Simulation summary

[ωB97M-V//r²SCAN+rVV10] GaN(0001) with three OH and one H2O per four top-layer Ga atoms, one on each, etch step *Ga + *OH + HF(g) + HF(g) → *Ga-F + HF(g) + H2O(g) (HF turning OH into H2O, with a second HF as the proton's relay), 1.05 nm² supercell (remark: not checked against measurements; the polar slab has an unscreened field; the surface is metastable, as it has a lower form): reaction energy (from the separated reactants to the separated products) = -0.24 eV, reaction energy (from the separated reactants to the separated products, at the best site found) = -0.31 eV, reaction energy (from the separated reactants to the adsorbed products, before desorption) = -1.15 eV, desorption energy of both gaseous products = 0.90 eV
[harmonic transition-state theory on r²SCAN+rVV10//rev-vdW-DF2] reaction AlH(CH3)2* → AlH(CH3)* + CH3* on Al-terminated RuAl(100) precovered with 2.5 (EtCp) per nm², supercell area of 1.61 nm² (remark: the same calculation in rev-vdW-DF2 missed its lab check on clean surfaces' barriers; the layer rearranges into a higher form than its reference, and a lower one may exist; the barrier may be too high, as the path starts above the reactants' lowest state; the search may have missed a lower arrangement of the layer; the barrier may be too low, as DFT didn't follow the whole path): log10 of the forward rate constant in s⁻¹ (200 °C) = -8.9, log10 of the forward rate constant in s⁻¹ (300 °C) = -5.1, log10 of the forward rate constant in s⁻¹ (400 °C) = -2.4, log10 of the backward rate constant in s⁻¹ (300 °C, per site at unit coverages) = 0.5
[HSE06//r²SCAN+rVV10] Ge(100)-(2×1), with one H on each dimer atom, after replacing 6.3 H per nm² by Br, reaction H(surface) + 1/2 Br2(g) → Br(surface) + 1/2 H2(g), 1.28 nm² cell (remark: r2SCAN+rVV10 missed its lab check on metals): mean reaction energy (from zero up to this coverage) = -1.12 eV
[PBE0-D3(BJ)/SMD//B3LYP-D4] aqueous-phase scission of the hafnium–oxygen bond in HfF3-OHf(OH)3 (a molecular model for HfO2) by the OH⁻ ion, 3 extra explicit H2O, [etchant] = 1 M, hydrolysis pathway (remark: this method missed its lab check; includes the metal's uptake of water; the metal may hold too few waters; forms with a further bridge, which can be much lower, were left out): Gibbs energy of the reactant complex relative to the separated reactants (25 °C) = -156.8 kJ/mol, Gibbs energy of the transition state relative to the separated reactants (Hf-O breaks, 25 °C) = -94.7 kJ/mol, Gibbs energy of the product complex relative to the separated reactants (25 °C) = -118.8 kJ/mol